Simulation summary

Task: estimate the transition-state theory on r2SCAN+rVV10 (no better than guessing on published processes) result for the initial uptake of tricarbonyl(trimethylenemethane)ruthenium after the inhibitor acetic acid (100 Pa; a layer with a one-molecule gap in each cell wherever it stays) on bare Ru(0001) versus amorphous SiO2 with 4.1 OH per nm² (precursor at 10 Pa) (remark: this method missed its lab check on sticking probabilities; first steps on ideal surfaces, not a film's selectivity; one patch of a glass that a learned potential made; the limits are for a further step that takes 1 s or no time; the reference surface relaxed to a lower form; the slab has a lower form; this approach missed its lab check on selectivity; uptake on Ru(0001) is rough).
Answer: log10 uptake-rate ratio, Ru(0001) over SiO2, at 250 °C (lower bound) -6.5 and upper estimate of log10 of the uptake rate on Ru(0001) relative to SiO2 at 250 °C -4.2